First-principles data

## orthorhombic BOF in Pca21, gap: G0W0, wavelength: 308, thickness: 500
an independent-particle absorption spectrum (r2SCAN, shifted to G0W0's gap) results
calculated absorption onset relative to the band gap: 0.65 eV
RI at 308 nm: 1.44
birefringence value (Δn) at λ = 308 nm: 0.013

## triclinic vanadium tungsten oxide VWO4 in P-1, gap: HSE06, wavelength: 589, thickness: 500
an independent-particle absorption spectrum (r2SCAN+U, shifted to HSE06's gap) results
calculated absorption onset relative to the band gap: 0.14 eV
RI at 589 nm: 2.52
birefringence value (Δn) at λ = 589 nm: 0.580

## monoclinic indium tungsten oxide InWO4 in C2/m
an independent-particle absorption spectrum (r2SCAN, shifted to G0W0's gap) results
calculated absorption onset relative to the band gap: 0.36 eV
birefringence value (Δn) at λ = 589 nm: 0.625
RI at 589 nm: 2.48

## rhombohedral Ag7HgZrNb7O24 in R3, gap: HSE06, wavelength: 589, thickness: 500
an independent-particle absorption spectrum (r2SCAN, shifted to HSE06's gap) results
calculated absorption onset relative to the band gap: 0.24 eV
RI at 589 nm: 2.41
birefringence value (Δn) at λ = 589 nm: 0.095

## GaAl3Te6 in P1
an independent-particle absorption spectrum (r2SCAN+rVV10, shifted to HSE06's gap) results
calculated absorption onset relative to the band gap: 0.32 eV
birefringence value (Δn) at λ = 589 nm: 0.181
RI at 589 nm: 3.07

## orthorhombic Ga5As5H5IBr4 in Pmn21
an independent-particle absorption spectrum (r2SCAN+rVV10, shifted to HSE06's gap) results
calculated absorption onset relative to the band gap: 0.03 eV
birefringence value (Δn) at λ = 589 nm: 0.314
RI at 589 nm: 2.45

## Mg3As2I12 in P622
an independent-particle absorption spectrum (r2SCAN, shifted to HSE06's gap) results
calculated absorption onset relative to the band gap: 0.03 eV
birefringence value (Δn) at λ = 589 nm: 0.032
RI at 589 nm: 1.93

## hexagonal Rb2Cu2SeS in P-6m2
an independent-particle absorption spectrum (r2SCAN+rVV10, shifted to HSE06's gap) results
calculated absorption onset relative to the band gap: 0.02 eV
birefringence value (Δn) at λ = 589 nm: 0.563
RI at 589 nm: 2.51